Calculated properties

* monoclinic Al<sub>7</sub>BN<sub>8</sub> (space group No. 8), substitutional Hf on the Al site, ordered alloy, Wyckoff position 4b coordinated by 4 N atoms at 1.90 Å on average, in the growth limit that minimizes the defect formation energy, with Hf and Al chemical potentials of -1.79 and -1.22 eV referenced to the pure elements: r2SCAN with HSE06 band edges (remark: the host itself is unstable; the chemical potentials are unsure; not checked against measurements) E<sub>form</sub> at the VBM (q = -2) 11.90 eV, E<sub>form</sub> at the VBM (q = -3) 16.95 eV
* LaCl3(10-10), reaction La(CH3)2* + Cl* → La vacancy + LaCl(CH3)2(g) at a top La atom (originally bonded to 8 Cl), 1.96 nm² cell: HSE06-D3(BJ)//r2SCAN+rVV10 (remark: not checked against measurements) energy to desorb the etch product 4.59 eV
* one Mg atom on a perfect, vacancy-free 1T-SnS<sub>2</sub> ML sheet (freestanding), at the energy maximum along the penetration reaction coordinate: r2SCAN+rVV10 (remark: the spin state depends on the k-mesh) m<sub>Hirshfeld</sub>(Mg) 0.00 μ_B, total spin moment M<sub>tot</sub> 0 μ_B
* gaseous AlH(PH3), name: hydrido(phosphine)aluminium: ωB97M-V//ωB97X-D3(BJ) spin multiplicity of the ground state 1
* Fe single atom on pristine 1H-phase WS<sub>2</sub> monolayer, free-standing, at the energy maximum along the penetration reaction coordinate: r2SCAN+rVV10 distance from the sheet's mid-plane 0.00 Å, q<sub>Bader</sub>(Fe) 0.48 e, m<sub>Hirshfeld</sub>(Fe) 1.70 μ_B, total spin moment M<sub>tot</sub> 2 μ_B, minimum Fe–W distance 2.23 Å, minimum Fe–S distance 2.38 Å
* gas-phase release of a singly charged fluorine cation from SnFBr<sub>2</sub>⁺ to form SnBr<sub>2</sub>: ωB97M-V//ωB97X-D3(BJ) (remark: not checked against measurements) dissociation energy (T = 0 K) 11.74 eV
* (CH3)3CNH2 adsorbed on Si-terminated tetragonal WSi2(112): r2SCAN+rVV10//rev-vdW-DF2 (remark: the same calculation in rev-vdW-DF2 missed its lab check on binding energies) harmonic free energy of adsorption at 10 Pa and 200 °C -0.23 eV, harmonic free energy of adsorption at 10 Pa and 300 °C 0.04 eV, harmonic free energy of adsorption at 10 Pa and 400 °C 0.30 eV
* a stack of α-In2Se3-type Ga2Se3 (fourfold side down), α-In2Se3-type Ga2Se3 (fourfold side up) and α-In2Se3-type Ga2Se3 (fourfold side down) (bottom to top) in AbBcA BcAaB AbBcA stacking, sites lettered from the bottom, anions in capitals: DFT-LDA (remark: not checked against measurements; the LDA lacks long-range dispersion) interlayer binding energy per van der Waals gap 10.11 meV/Å²
* gas-phase DEA reaction Ir(O)H<sub>2</sub> + e⁻ → Ir(O)H⁻ + H: PBE0-D3(BJ)//ωB97X-D3(BJ) (remark: not checked against measurements) thermodynamic threshold (T = 0 K) 0.87 eV
* antipolar orthorhombic (Pbca) ZrO2 with Al on 6.25% of the cation sites, Ge on 3.12% of the cation sites and compensating vacancies on 1.56% of the O sites, stress-free, one quasi-random Zr29Al2GeO63 cell: r2SCAN+rVV10 effective coordination number around Al 5.5, mean bond distance of Al to its bonded neighbours 1.958 Å, effective coordination number around Zr 6.7, mean bond distance of Zr to its bonded neighbours 2.140 Å, effective coordination number around Ge 4.9, mean bond distance of Ge to its bonded neighbours 1.879 Å
* model native oxide of W: a-WO<sub>3</sub>, 4.1 OH nm⁻², reaction H2 → H* + H*, supercell area 1.46 nm², p<sub>gas</sub> = 10 Pa: transition-state theory on ωB97M-V//r2SCAN+rVV10 (remark: r2SCAN+rVV10 missed its lab check on barriers; one patch of a glass that a learned potential made; the product can fall back, so it assumes a further step that takes 1 s; with estimated vibrations) log10 of the net rate per site in s⁻¹ at 150 °C, ignoring competing reactions -20.5, log10 of the net rate per site in s⁻¹ at 250 °C, ignoring competing reactions -18.5, log10 of the net rate per site in s⁻¹ at 350 °C, ignoring competing reactions -17.2, log10 of the net rate per site in s⁻¹ at 450 °C, ignoring competing reactions -16.2
* fcc Al Σ9 (221)[1-10] symmetrical tilt grain boundary with Cu impurity, solute at its minimum-energy site, area per solute 0.96 nm²: DFT (r2SCAN) nearest Al neighbor distance of the Cu solute 2.37 Å, Voronoi volume of the Cu solute 13.2 Å3
* adjacent O_B + H_ads pair in freestanding 1L h-BN: r2SCAN+rVV10 (remark: the electrons may not be bound; such values missed their lab check) ε(1−/2−) − E<sub>v</sub> 5.88 eV, (-1/-2) charge transition level relative to the vacuum level -0.17 eV
* Si-N bond breaking by OH⁻(aq) in SiCN modeled as a Si(CH<sub>3</sub>)<sub>2</sub>(NH<sub>2</sub>)-NHSiH<sub>3</sub> cluster, extra explicit waters: 3, etchant: 1 M, mechanism: associative: r2SCAN-D4/SMD//B3LYP-D4 (remark: this method missed its lab check) Gibbs free energy of the reactant complex relative to the separated reactants at 25 °C 27.5 kJ/mol, ΔG‡(TS1) vs. separated reactants (Si–O formation, 25 °C) 69.3 kJ/mol, ΔG(separated reactants → intermediate adduct) at 25 °C 62.4 kJ/mol, free energy of the second transition state (Si–N bond breaking and hydrogen transfer) with respect to the isolated reactants at 25 °C 74.4 kJ/mol, relative Gibbs energy of the post-reaction complex (25 °C, separated reactants as zero) -21.2 kJ/mol
* orthorhombic LuIrSi (space group No. 62), r2SCAN-relaxed structure, b < a < c: DFT (PBEsol) G/A (ballistic) across (001) 0.234 ×10¹⁵ S/m², G/A (ballistic) across (100) 0.210 ×10¹⁵ S/m², G/A (ballistic) across (010) 0.288 ×10¹⁵ S/m², G/A (ballistic) across (110) 0.270 ×10¹⁵ S/m², G/A (ballistic) across (101) 0.231 ×10¹⁵ S/m², G/A (ballistic) across (011) 0.295 ×10¹⁵ S/m²
* cubic CaF<sub>2</sub>, calcium–fluorine divacancy, lowest formation energy configuration for each q: DFT (r2SCAN) (remark: not checked against measurements) P<sub>min</sub> (q = -1, E<sub>F</sub> at VBM), lowest principal value of the elastic dipole tensor P<sub>ij</sub> (P > 0 for expansion) 3.9 eV, middle of the three eigenvalues of the elastic dipole P, charge state q = -1, Fermi level pinned at the VBM, P > 0 for expansion 5.7 eV, highest elastic dipole principal value for the defect with charge -1, Fermi level at the top of the valence band (expansion positive) 5.7 eV
* monoclinic ZrO2 (space group P21/c), Y on Zr's site, with the pure elements as reservoirs: rev-vdW-DF2 with HSE06 band edges (remark: not checked against measurements) defect formation energy E^f for a mid-gap Fermi level 0.66 eV, thermodynamically stable charge state at E<sub>F</sub> = E<sub>VBM</sub> + E<sub>g</sub>/2 -1 e
* SiO<sub>2</sub> (amorphous, dried, strained exposed Si, 1.4 free OH/nm²), reaction O-H* + HfCl4 → O-HfCl3* + HCl at a full inhibitor layer of aniline (bound by aniline → C6H6N* + H*; 1.4 per nm²), less one molecule per cell,, 1.45 nm² supercell: rev-vdW-DF2//r2SCAN+rVV10 (remark: not checked against measurements; one patch of a glass that a learned potential made; the slab has a lower form) E<sub>TS</sub> relative to the separated reactants -0.08 eV, E<sub>a</sub> from the adsorbed state 1.13 eV, shift of the transition-state energy by the inhibitor, inhibited less uninhibited surface, each at its best site 0.13 eV, reaction energy to the adsorbed products, relative to the separated reactants -0.61 eV, reaction energy between isolated reactants and isolated products -0.15 eV
* cubic Y<sub>2</sub>O<sub>3</sub> (space group No. 206), substitutional N on the O site, charge 0, spin 1/2, about C1 symmetry, nucleus: Y with 5 O at 2.22 to 2.33 Å and 1 N at 2.42 Å, 2.42 Å from the atom with the most spin: PBEsol on HSE06 geometries (remark: the isotropic part lacks core polarization) isotropic HFCC of ⁸⁹Y -16.8 MHz, anisotropic ⁸⁹Y hyperfine parameter b (A∥ = a + 2b) -7.40 MHz
* elementary step *CH<sub>3</sub>CH<sub>2</sub>CH<sub>3</sub> → *CH<sub>3</sub>CH<sub>2</sub>CH<sub>2</sub> + *H on tetragonal-phase MoSi<sub>2</sub>(110) with mixed Mo/Si termination: r2SCAN+rVV10//rev-vdW-DF2 (remark: not checked against measurements) ΔE of reaction with adsorbates at infinite separation 0.39 eV
* bare Si(100) in the p(2×2) buckled-dimer reconstruction, Cl atom (bonded to Si of the surface) of reacted Si2Cl6 (split into Cl5Si2 (on Si) and Cl (on Si)), surface concentration Γ = 0.85 nm⁻²: r2SCAN on r2SCAN+rVV10 geometries (remark: other products may be lower) ground-state Bader charge of Cl -0.76 e, QTAIM charge of Cl in the presence of the core hole, including the hole's charge -0.04 e, adsorbate Bader electron gain in the core-hole state (overstates charge transfer) 0.15
* tetragonal Re<sub>2</sub>Al (space group No. 139), vacancies created by randomly removing Re atoms, c = 6.2/100 per lattice site, or 9% relative to Re sites only: DFT (PBEsol) density of states at the Fermi level 0.51 states/(eV atom)
* *CHCHCHC(CH)CHC + *O → *CCHCHC(CH)CHC + *OH on Ru(0001): harmonic transition-state theory on optB88-vdW//rev-vdW-DF2 (remark: the same calculation in rev-vdW-DF2 missed its lab check on barriers) log10 k<sub>fwd</sub> (s⁻¹ per site, unit coverages) at 200 °C -2.6, log10 k<sub>fwd</sub> (s⁻¹ per site, unit coverages) at 300 °C 0.2, log10 k<sub>fwd</sub> (s⁻¹ per site, unit coverages) at 400 °C 2.2, log10 of the reverse reaction rate per site in s⁻¹ at unit coverages and 300 °C 3.2
* gaseous TiCl(NH2)2⁻, triplet, anion of: diamidochlorotitanium: ωB97X-D3(BJ) (remark: a ground state's spin is unsure) zero-point energy 1.306 eV, lowest vibrational frequency in the harmonic approximation 70 1/cm, highest harmonic frequency 3646 1/cm
* RP Sr<sub>5</sub>Ti<sub>4</sub>O<sub>13</sub>, (001) film at -3% biaxial strain, space group Ccce, the ideal Ruddlesden-Popper cell's axes a ≤ b, single domain at 0 K and fixed strain: r2SCAN+rVV10 with PBEsol's Born charges and ε∞ (remark: this method missed its lab check) out-of-plane ε<sub>r</sub> between E = −1 and +1 MV/cm 95.2, change in out-of-plane polarization from 0 to 1 MV/cm 8.34 μC cm⁻², energy stored per unit volume at a through-thickness field of 1 MV/cm 4.01 J/cm³
* gas-phase dissociative ionization e⁻ + SiMe3(CH2Ph) → SiMe2(CH2Ph)⁺ (rearranged) + CH3 + 2 e⁻: B2GP-PLYP-D3(BJ)//ωB97X-D3(BJ) (remark: not checked against measurements) thermodynamic threshold (T = 0 K) 9.62 eV
* MoOCl<sub>4</sub>(ads) → MoOCl<sub>3</sub>(ads) + Cl(ads) on Mo(110) at a Si precoverage of 10.7 nm⁻², surface cell area 1.12 nm²: harmonic transition-state theory on optB88-vdW//rev-vdW-DF2 (remark: the same calculation in rev-vdW-DF2 missed its lab check on clean surfaces' barriers; may be too fast, as any rise to the separated fragments isn't counted) log₁₀ of the surface reaction probability per collision from the gas phase at 300 °C 0.0
* aqueous-phase reaction of OH⁻ with the hydrogen-terminated Si10 cage that cleaves the SiF<sub>2</sub>-Si bond at an edge site representing the (100) surface, extra explicit waters: 3, etchant: 1 M, mechanism: associative: ωB97M-V/SMD//B3LYP-D4 (remark: this method missed its lab check; no saddle was found, so a constrained structure stands in for it) electronic energy of the first saddle point (Si–O bond making with H transfer) relative to the separated-reactant asymptote -26.3 kJ/mol, electronic energy at the second saddle point (breaking Si···Si bond) with the separated reactants taken as zero -117.0 kJ/mol
* amorphous InGaZnO4 of low density (5.24 g/cm³), O atom (bonded to 3 In and 1 Zn; 3.64 Å from the defect) at an O vacancy holding one H (charge -1; as H on metal; the missing O was bonded to 2 Ga and 1 Zn; nearest metals Zn at 1.5 Å, Ga at 1.7 Å, Ga at 2.1 Å, In at 3.3 Å and In at 3.8 Å): DFT (r2SCAN) (remark: not checked against measurements; a learned potential made the glass; metals trap two of the electrons, and in HSE06 such forms are almost never as stable as charge +1; without the cell's charged background, about 0.2 eV higher per unit of positive charge; with the core hole its sign may differ) O 1s BE shift (initial state only) vs. mean O BE of the defect-free film -0.17 eV, O 1s BE shift (initial state only, same atom, defective minus pristine) -0.04 eV
* gas-phase dipolar dissociation e⁻ + Ir(SiH<sub>3</sub>)(CO)<sub>2</sub> → Ir(CO)<sub>2</sub>⁻ + SiH<sub>3</sub>⁺ + e⁻: PBE0-D3(BJ)//ωB97X-D3(BJ) (remark: not checked against measurements) thermodynamic threshold (T = 0 K) 8.99 eV
* w-Al<sub>0.75</sub>Sc<sub>0.25</sub>N with 6.25% Si and 2.08% compensating vacancies on the cation sublattice, (0001)-oriented film at +3% biaxial strain, single Al<sub>32</sub>Sc<sub>12</sub>Si<sub>3</sub>N<sub>48</sub> special quasirandom structure, monodomain: r2SCAN+rVV10 (remark: functionals disagree widely) clamped-ion piezoelectric constant e33 -0.29 C/m², ionic contribution to the piezoelectric coefficient e33 3.63 C/m²
* hydroxylated α-Al2O3(0001), with 15.3 bridging OH per nm², surface O atom (bonded to H and 2 Al, and to B of the adsorbate; donating 2 H bonds to O; 0.1 Å above the adsorbate-free surface's top heavy atom) beside intact adsorbed BH3, coverage 0.73 per nm²: r2SCAN+rVV10 interatomic distance between bonded O and H atoms 0.99 Å, smallest bonded O–Al distance 1.90 Å, longest O-Al bond distance 2.11 Å, length of the O-B bond to the adsorbed species 1.58 Å, H-to-acceptor separation in the shortest hydrogen bond donated to oxygen 1.98 Å